Computed values

crystal  space group  system  theory  result
RbAgCuBr4  P4_2/mmc  -  DFT (LDA)  DOS within ~0.4 eV of E_F 0.211 states/eV per atom
PbCdSeTe  R3m  +1.2% biaxial strain in the (10-10) plane  HSE06@PBE  calculated lowest direct band-gap energy E_dir 1.244 eV
NbVW2  P2/m  P2/m order with 50% unlike pairs  DFT (PBEsol)  DOS within ~0.4 eV of E_F 0.749 states/eV per atom
Ge2O3H2  R-3  +1.5% shear strain between [11-20] and [1-100]  HSE06@PBE  calculated lowest direct band-gap energy E_dir 6.375 eV